Zr<sub>3</sub>Se<sub>4</sub>Te<sub>2</sub>, Te-site S (S<sub>Te</sub>) in a sheet, 25% S by TASK -> CBM depth below vacuum 4.73 eV
TiO2-II (space group Pbcn), (110) surface, 3.5 Å film by r2SCAN meta-GGA -> CBM depth below vacuum 4.36 eV; vs experiment: TiO2 (phase not stated): electron affinity 4.8 eV (single crystal, (110) face, derived from measured work function minus bulk Fermi level depth, UPS and conductivity)
SnPb<sub>4</sub>Se<sub>4</sub>Te(11-20) (space group R-3m), 8.7 Å film by DFT (PBEsol) -> CBM depth below vacuum 3.83 eV
ZnCd<sub>2</sub>SeTe<sub>2</sub>(1 0 0) (space group I-4m2), 11.0 Å film by TASK -> CBM depth below vacuum 3.14 eV
TlBeBr<sub>3</sub>(0 0 1) (space group C2/m), 21.7 Å film by r2SCAN meta-GGA -> CBM depth below vacuum 2.85 eV
Cu<sub>2</sub>Ba<sub>3</sub>O<sub>5</sub>(0 1 0) (space group Immm), 4.0 Å film by HSE06 hybrid DFT -> CBM depth below vacuum 2.91 eV
GaCsH<sub>4</sub>(1 0 0) (space group Pnma), 4.9 Å film by HISS+SOC -> CBM depth below vacuum 1.09 eV
CoSnMgF<sub>6</sub>(11-20) (space group P312), 10.6 Å film by DFT (PBEsol) -> CBM depth below vacuum 4.72 eV